amorphous SiBCN with 8 at.% H (Si$_{28}$B$_{24}$N$_{54}$C$_{8}$H$_{10}$ model), reaction B-C + HF → B-F + H-C of one molecule with one B-C bond, at one 1.64 Å bond picked for a low product, with the attacked B bonded to 1 N and 2 C, and the leaving C to 2 B and 2 Si at angles of 91°, 117° and 121° to the bond, in the product / r2SCAN+rVV10 (remark: the glass is a bond-switching model; the molecule splits at another bond first) / B–C distance for the scissile bond (attacked to departing atom) 2.96 Å / distance of the molecule's fluorine atom from the attacked boron atom 1.36 Å / distance between the F of the molecule and the transferred H 2.41 Å / distance between the leaving-group carbon and the transferring hydrogen 1.10 Å